Computed values

GLLB-SC run on ordered Cd0.5Zn0.5Te (Cm, monoclinic), Hg_Cd center (site 3 of 4), Hg doping level: 25% finished: computed widest gap in the density of states around EF = 1.151 eV, computed gap between the highest occupied and lowest unoccupied levels = 1.151 eV
DFT-HSE06 run on ordered InP0.5Sb0.5 (P1, triclinic), neutral V_Sb center (site 1 of 2), simulation box of 36 atoms finished: computed widest gap in the density of states around EF = 0.603 eV
r²SCAN+D3(BJ) run on ordered Sb2S0.5Se1.5Te (Cm, monoclinic), neutral S_Sb center (site 2 of 4), simulation box of 30 atoms finished: computed widest gap in the density of states around EF = 0.218 eV, computed gap between the highest occupied and lowest unoccupied levels = 0.000 eV
DD-r²SCANH run on orthorhombic CrBiO3, Sn_Bi center, 1-in-8 replacement (remark: not the ground state) finished: computed widest gap in the density of states around EF = 1.103 eV, computed gap between the highest occupied and lowest unoccupied levels = 1.103 eV, M_tot per cell = 23 μB, largest single-site spin moment (m_max) = 2.583 μB; vs measured: undoped CrBiO3 (C2/c): band gap 2.7 eV (approximate value)
DFT-HSE06 run on SrAs2S4 (P1, triclinic), neutral V_S center (site 3 of 4), simulation box of 35 atoms finished: computed widest gap in the density of states around EF = 2.152 eV, computed gap between the highest occupied and lowest unoccupied levels = 2.152 eV
DD-r²SCANH run on NaCsPH (P3m1, trigonal), Ca_Na center, 1-in-9 replacement finished: computed widest gap in the density of states around EF = 1.227 eV, computed gap between the highest occupied and lowest unoccupied levels = 1.020 eV, M_tot per cell = 1 μB
DFT-HSE06 run on HC2N3 (Cmc21), neutral Li interstitial, 72-atom cell finished: computed widest gap in the density of states around EF = 5.669 eV, computed gap between the highest occupied and lowest unoccupied levels = 0.000 eV
DFT-HSE06 run on TaRb2SCl5 (I4mm, tetragonal), neutral V_Ta center, simulation box of 36 atoms finished: computed widest gap in the density of states around EF = 2.004 eV, computed gap between the highest occupied and lowest unoccupied levels = 2.004 eV, M_tot per cell = 1 μB, largest single-site spin moment (m_max) = 0.427 μB